Calculated properties

Formula & Symmetry & Theory & Result \\
\hline
UOs$_2$Si$_2$ & I4/mmm & DFT-r2SCAN & net magnetization 0.00 Bohr magnetons per atom \\
Y$_2$Ni$_4$As$_3$P & P$\bar{4}$m2 & DFT-r2SCAN & plasma frequency 3.92 eV; square root of the mean-square Fermi velocity 5.39 ×10⁵ m/s; ρλ 18.2 ×10⁻¹⁶ Ω m²; lowest Drude plasma frequency 2.99 eV; Drude plasma energy (maximum over directions) 4.31 eV; resistivity × MFP along the best axis 14.6 ×10⁻¹⁶ Ω m² \\
Ba$_4$Ti$_{11}$O$_{26}$ & P1 & DFT-r2SCAN & CBM effective mass 3.40 m₀ \\
NaTlPu$_2$Cl$_8$ & P2/m & r2SCAN+U & size of the spin moment per plutonium atom with spin-orbit interaction included 4.53 μ_B \\
thio-LISICON Li$_4$GeS$_4$ & - & DFT-r2SCAN & energy separation between the two highest valence bands 0.00 eV \\
Rb3Ru2O6 & R3 & DFT-r2SCAN & conduction-band effective mass along c 23 m₀ \\
LaZn$_3$P$_3$ & P6$_3$/m & DFT-r2SCAN & C11 72.5 GPa; C12 39.8 GPa; C13 49.3 GPa; C33 196 GPa; C44 49.9 GPa \\
BaCuIn$_6$ & P4/mmm & DFT-r2SCAN & In 5p electron count per atom (filled states) 2.2; DOS-weighted average of E − E$_F$ over occupied In 5p states -3.09 eV \\